DFT results

When the reaction Zn-O + NH3 → Zn-NH2 + H-O of one molecule with one Zn-O bond in InGaZnO4 glass (at one 1.95 Å bond picked for a low transition state and for a low product, with the attacked Zn bonded to 4 O, and the leaving O to 2 Zn, 1 Ga and 1 In at angles of 90°, 104° and 157° to the bond) is calculated with transition-state theory on r2SCAN+rVV10 (remark: not checked against measurements; a learned potential made the glass; other bonds change too; includes the molecule's move from another atom, where it may react more easily; rough, as the saddle's unstable mode wasn't resolved; the attacked bond doesn't fully break; a higher saddle may lie on the way; no tunnelling or back reaction), the log10 of the pre-exponential factor in s⁻¹ at 25 °C, including the zero-point contribution is 13.6, the log10 of the pre-exponential factor in s⁻¹ at 400 °C, including the zero-point contribution is 13.2 and the log10 of the pre-exponential factor in s⁻¹ at 900 °C, including the zero-point contribution is 13.2.